crystal	space group	system	theory	remark	¹⁷⁷Hf Fermi contact hyperfine interaction [MHz]	axial part (A∥ − A_iso)/2 of the ¹⁷⁷Hf hyperfine tensor [MHz]
monoclinic HfO2	P21/c	Ba on Hf's site next to Sn on Hf's site, charge -1, spin 1/2, about C1 symmetry, nucleus: Hf with 8 O at 2.05 to 2.85 Å, 2.14 Å from the atom with the most spin	r2SCAN on HSE06 geometries	the isotropic part lacks core polarization	-10.4	-0.54